First-principles data

When the (010) surface of Ag₂FeLa₅ (Pbam) (6.1 Å thick) is calculated with HISS+SOC (remark: doubtful: it includes the strain energy of another functional's geometry), the surface energy is 0.7 J m-2. When the (010) surface of HgAgRbSe₂ (C2/m) (8.8 Å thick) is calculated with SevenNet-0 (machine-learned potential), the surface energy is 0.1 J m-2. When the (100) surface of HgCd₂Te₃ (Pmn2₁) (9.2 Å thick) is calculated with SevenNet-l3i5 (machine-learned potential), the surface energy is 0.1 J m-2. We ran PET-MAD-S 1.6 (machine-learned potential) on the (100) surface of Ca2Pd2Ga (C2/c) (4.8 Å film) and found that its surface energy is 0.9 J m-2.